Simulation summary

Calculations on LaAgSeS [No. 156] with r²SCAN+SOC yield an E_form of -1.54 eV atom⁻¹.

Calculations on Ge₃N₂O₃ [No. 63] with DFT-PBEsol yield an E_form of -0.90 eV atom⁻¹.

Calculations on YVN₂ [No. 194] with optB88-vdW yield an E_form of -1.49 eV atom⁻¹.

Calculations on Ta₂Ga [No. 139] with RPA@r²SCAN yield an E_form of -0.17 eV atom⁻¹.

With DFT-r2SCAN, we obtain for KRb3SeSO6 [P3m1] an E_form of -1.73 eV atom⁻¹.

With DFT (LDA), we obtain for In₄N₂PAs [No. 160] (remark: doubtful: it includes the strain energy of another functional's geometry) an E_form of -0.07 eV atom⁻¹.

Calculations on Zr₃Au₂Cd [No. 123] with DFT (LDA) yield an E_form of -0.44 eV atom⁻¹.

Calculations on ZrNbCSn [No. 164] with DFT-HSE06 yield an E_form of -0.74 eV atom⁻¹.

Calculations on Ba₂Cu₂STeSe [No. 8] with MS2 (remark: doubtful: it includes the strain energy of another functional's geometry) yield an E_form of -1.19 eV atom⁻¹.

With DFT (LDA), we obtain for TiRu₂ [No. 63] (remark: doubtful: it includes the strain energy of another functional's geometry) an E_form of -0.19 eV atom⁻¹.

With BEEF-vdW, we obtain for FrKI2 [R-3m] an E_form of -1.70 eV atom⁻¹.

With SCAN, we obtain for LaGe₂TaO₈ [No. 119] an E_form of -2.50 eV atom⁻¹.

With TPSS, we obtain for ordered PdAl₀.₇₅In₁.₂₅ [No. 215] (remark: doubtful: it includes the strain energy of another functional's geometry) an E_form of -0.35 eV atom⁻¹.

With PET-OMat-S+D3(BJ) (machine-learned potential), we obtain for Rb2CdCl2Br2 [I4/mmm] an E_form of -1.76 eV atom⁻¹.

Calculations on In₃Se [No. 166] with PET-OMAD-S (machine-learned potential) yield an E_form of -0.19 eV atom⁻¹.

Calculations on TiVBr₆ [No. 162] with optPBE-vdW yield an E_form of -1.40 eV atom⁻¹.